Computed values

Within DFT (r2SCAN), Ru_Si at the (101) twin boundary in C54 TiSi$_2$ (one solute atom per 0.80 nm², with a the shortest axis and c the longest) (remark: not checked against measurements) is found to have a lowest segregation energy, referenced to a substitutional site in bulk TiSi$_2$ (negative values favour segregation) of -1.10 eV. Within r2SCAN+rVV10, the Ti→Ru substitution at the coincident-site-lattice interface of C54 TiSi$_2$(001) and two-layer graphene (one solute atom per 0.59 nm², matched at 1:4 surface cells, rotated by 0.1°, graphene strained by -2.8% and -3.4%, with a the shortest axis and c the longest) (remark: not checked against measurements; an idealized interface, with no sites tried inside the graphene) is found to have a lowest segregation energy, referenced to a substitutional site in bulk TiSi$_2$ (negative values favour segregation) of -0.40 eV.